| Formula | System | Method | Shortest C-Mo distance (adsorbate C, surface Mo) [Å] | Longest C-H bond length in the adsorbate [Å] |
|---|---|---|---|---|
| CH3 on the (321) surface of molybdenum precovered with 1.2 C6H6 species per nm² | 1.67 nm² cell | rev-vdW-DF2 | 2.23 | 1.13 |